First-principles data

Calculations on Br5 Rb2 V1 [I4mm] (uniaxial [001] strain of -2.4%) with mBEEF (remark: doubtful: the average over energy may be far from the value at the Fermi level itself, and can even change the other way) yield a mean density of states in a window of roughly ±0.2 eV centred on E_F of 0.696 states/eV per atom.

With OFR2, we obtain for HfIr5Sn4 [P4/mmm] (remark: doubtful) a mean density of states in a window of roughly ±0.2 eV centred on E_F of 0.620 states/eV per atom.

With optB86b-vdW, we obtain for S1 Te3 Ti1 V1 [P3m1] a mean density of states in a window of roughly ±0.2 eV centred on E_F of 0.659 states/eV per atom, a spin polarisation in the vicinity of the Fermi level of 50.52 % and a highest spin moment of any atom of 1.365 Bohr magnetons.

With PBEsol, we obtain for Al5 Fe1 Hf1 [P4/mmm] (ε_biax = -3.6% in the (110) plane) (remark: doubtful: the average over energy may be far from the value at the Fermi level itself, and can even change the other way) a mean density of states in a window of roughly ±0.2 eV centred on E_F of 0.378 states/eV per atom.

With r²SCAN, we obtain for Fe3 Mn1 S4 [P-42m] a mean density of states in a window of roughly ±0.2 eV centred on E_F of 0.600 states/eV per atom, a spin polarisation in the vicinity of the Fermi level of 12.90 % and a highest spin moment of any atom of 3.531 Bohr magnetons.

With HSE06+D3(BJ), we obtain for I (iodine) [I4/mmm] (P = 2 GPa) a mean density of states in a window of roughly ±0.2 eV centred on E_F of 0.356 states/eV per atom and a ⟨v_F⟩ of 16.61 10⁵ m/s.

With WC, we obtain for B4 Co2 Ta1 [Immm] a mean density of states in a window of roughly ±0.2 eV centred on E_F of 0.272 states/eV per atom.

Calculations on Al2 C2 N3 V3 [R3m] (ε_biax = -3% in the (10-10) plane) with r²SCAN yield a mean density of states in a window of roughly ±0.2 eV centred on E_F of 0.359 states/eV per atom, a strain energy of 34.44 meV per atom and a mean in-plane stress (negative in compression) of -22.02 GPa.

With vdW-DF, we obtain for MnPtZn2 [I4/mmm] (at 3 GPa) a mean density of states in a window of roughly ±0.2 eV centred on E_F of 0.329 states/eV per atom, a ⟨v_F⟩ of 6.293 10⁵ m/s, a spin polarisation in the vicinity of the Fermi level of -25.94 % and a highest spin moment of any atom of 3.606 Bohr magnetons.

Calculations on Nb5 Ta2 [C2/m] with mBEEF yield a mean density of states in a window of roughly ±0.2 eV centred on E_F of 1.384 states/eV per atom.

Calculations on Al1 C2 Ge1 Mo4 [P-6m2] (ε_biax = -2.4% in the (10-10) plane) with HSE06 yield a mean density of states in a window of roughly ±0.2 eV centred on E_F of 0.419 states/eV per atom, a strain energy of 20.56 meV per atom and a mean in-plane stress (negative in compression) of -10.82 GPa.

With GAM, we obtain for Ti3Si5Ge [C2] a mean density of states in a window of roughly ±0.2 eV centred on E_F of 0.403 states/eV per atom.

Calculations on Hf1 S2 Te4 Zr2 [Cm] with optB88-vdW yield a mean density of states in a window of roughly ±0.2 eV centred on E_F of 0.212 states/eV per atom.

With vdW-DF3-opt1, we obtain for Cu2 Ti1 [Cmcm] (uniaxial [001] strain of +1.5%) a mean density of states in a window of roughly ±0.2 eV centred on E_F of 0.583 states/eV per atom.

Calculations on Ni1 Si2 Ti1 [Pmn2_1] with BEEF-vdW yield a mean density of states in a window of roughly ±0.2 eV centred on E_F of 0.392 states/eV per atom.

With LDA (VWN), we obtain for CoPd5 [Cmmm] (at 7.5 GPa) a mean density of states in a window of roughly ±0.2 eV centred on E_F of 1.465 states/eV per atom, a spin polarisation in the vicinity of the Fermi level of -50.90 % and a highest spin moment of any atom of 2.101 Bohr magnetons.